DFT results

Task: estimate the CCSD(T) with measured sublimation enthalpies and rev-vdW-DF2's formation energy of the solid result for the reaction TiBr4(g) + 7/3 Al(CH3)2Cl(g) + 7/2 H2(g) → TiAl(s) + 4/3 AlBr3(g) + 14/3 CH4(g) + 7/3 HCl(g).
Answer: ΔH_rxn(298 K) -0.52 eV

Q: What does ωB97M(2) with measured sublimation enthalpies and rev-vdW-DF2's formation energy of the solid give for the reaction 6 Al(CH3)3(g) + 1/2 [ScI3]2(g) → Al3Sc(s) + 3 AlI(g) + 18 CH3(g) (remark: the same calculation in ωB97M-V missed its lab check)?
A: The ΔH_rxn(298 K) is 36.17 eV.

Q: What does CCSD(T) with measured sublimation enthalpies give for the reaction RuCp2(g) + CH3CH2OH(g) → Ru(s) + 2 CpH(g) + CH3CHO(g)?
A: The ΔH_rxn(298 K) is 1.23 eV.

Q: What does ωB97M(2) with measured sublimation enthalpies give for the reaction MoOF4(g) + 5/2 SiH(CH3)3(g) → Mo(s) + 2 SiF(CH3)3(g) + 1/2 SiF4(g) + CO(g) + 5/2 H2(g) + 1/2 CH4(g) (remark: the same calculation in ωB97M-V missed its lab check)?
A: The ΔH_rxn(298 K) is -3.45 eV.